Simulation summary

Compound  Space group  System  Method  Remark  Result  measured
ordered Hf₀.₆Ti₀.₄Se₂  P3̄m1  N on the Se site (site 3 of 5), 1 in 30  r2SCAN+D3(BJ)-ATM  doubtful: it includes the strain energy of another functional's geometry  substitution energy 0.77 eV  -
SbSc₅Si₂  Fmmm  -  DFT (r2SCAN)  -  density of states within about 0.4 eV of the Fermi level 1.098 states/eV per atom  -
HfO2  Pbcn  (010) surface, 11.4 Å film  HSEsol+SOC  -  electron affinity 2.33 eV  HfO2 (phase not stated): electron affinity = 2.7 eV
In₃Ni₂  P3̄m1  (112̄0) facet, 4.4 Å film  DFT-PBEsol  doubtful: the k-mesh, or the interpolation on it, may be too coarse  work function 4.34 eV  -
Ta₈Ti  I4/mmm  (100) facet, 4.9 Å film  r2SCAN+SOC  -  work function 3.72 eV  -
Ba₂I₂MgS₂  I4/mmm  -  TM  -  electron effective mass 0.51 m_e  -
Rb₄Se₄Th  P1̄  -  DFT (r2SCAN)  -  volume 40.6 Å³/atom  -
CuGaLaMg  F4̄3m  Ag on the Mg site, 1 in 8  DFT-PBEsol  -  substitution energy 0.30 eV  -
Cr₂Mn  P3̄m1  (0001) facet, 12.2 Å film  r2SCAN+rVV10  doubtful  surface energy 3.93 J/m2  -
zirconium tetrafluoride  P2₁/c  (001) facet, 15.3 Å film  vdW-DF3-opt1  -  ionization potential 10.11 eV  -
Ag₅Sc₄Zr  P4/mmm  -  DFT-PBEsol  -  bulk modulus 97 GPa  -
ordered In₀.₂Ga₀.₆Al₀.₂N  R3m  neutral N vacancy defect (site 3 of 5), 40-atom cell  hybrid DFT (HSE06)  -  largest spin moment on one atom 0.050 μB  -
F₆SrTe  C2/m  (100) facet, 8.9 Å film  PBEsol+D3(BJ)  -  ionization potential 7.42 eV  -
In₃Pd₁₂Pt  P4/mmm  Hg on the In site (site 1 of 2), 1 in 6  DFT-PBEsol  -  substitution energy 1.22 eV  -
AgCu2Al4  I4mm  -  DFT (LDA)  -  density of states within about 0.4 eV of the Fermi level 0.347 states/eV per atom  -
AgCl₆Cs₂Ir  Fm3̄m  (110) facet, 14.2 Å film  sX-LDA  -  ionization potential 6.81 eV  -
CaSe₄Y₂  Imma  (110) facet, 8.7 Å film  hybrid DFT (HSE06)  -  surface energy 0.40 J/m2  -
AsBaHMg  P3m1  -  SevenNet-0 (machine-learned potential)  without LO-TO splitting  highest zone-center phonon 1064 cm-1  -
Bi₂HgSn₂  P1̄  (001) facet, 23.0 Å film  HSE12  doubtful: it includes the strain energy of another functional's geometry  surface energy 0.41 J/m2  -
PbRuSiY  P2₁/m  -  PET-OMat-S (machine-learned potential)  -  volume 21.3 Å³/atom  -
LaCu4In  F-43m  K substituting for La, 1 in 4  r2SCAN+D3(BJ)-ATM  -  substitution energy 2.59 eV  -
Ni6InGa  P4/mmm  -  SevenNet-l3i5 (machine-learned potential)  -  volume 12.2 Å³/atom  -
FrPbBi  Imm2  (010) surface, 10.8 Å film  hybrid DFT (HSE06)  -  calculated band gap 0.93 eV  -
AlMn₃Nb₂  P6₃/mmc  (101̄0) facet, 12.5 Å film  DFT-PBEsol  -  surface energy 3.11 J/m2  -
Cl₄CuLi₃  R3m  neutral Cl vacancy defect (site 3 of 4), 32-atom cell  DFT-PBEsol  -  calculated gap between filled and empty levels 0.353 eV  -
monocalcium aluminate  P2₁/m  Zr on the Al site (site 2 of 2), 1 in 8  hybrid DFT (HSE06)  -  lattice constant a 5.665 Å; lattice constant b 3.867 Å; lattice constant c 7.111 Å; mean distance from the doped site to its 6 nearest neighbours 2.096 Å; change in volume per atom 5.876 %  -
PbCdOCl2  P21/c  (010) surface, 12.0 Å film  HSEsol  -  calculated band gap 4.49 eV  -
Ba₅S₆Sn  C2/m  (010) facet, 19.9 Å film  DFT (r2SCAN)  -  ionization potential 3.12 eV  -
CoMo₃V₄  P4/mmm  Mn on the Mo site (8-fold site), 1 in 12  DFT (r2SCAN)  doubtful: it includes the strain energy of another functional's geometry  substitution energy 0.26 eV  -
AgCu₃Sr₄Zn₂  Cm  -  BEEF-vdW  -  density of states within about 0.4 eV of the Fermi level 0.549 states/eV per atom; energy of mixing from Sr2Cu2Zn and Sr2Ag2Zn in the Immm structure 2.117 meV/atom  -
BiCa₄ITe₂  I4/mmm  neutral Li interstitial, 32-atom cell  hybrid DFT (HSE06)  -  calculated widest gap near the Fermi level 1.554 eV; calculated gap between filled and empty levels 0.000 eV  -
Ir₄Sb₃SnSr₂  C222  -  HISS  -  density of states within about 0.4 eV of the Fermi level 0.327 states/eV per atom  -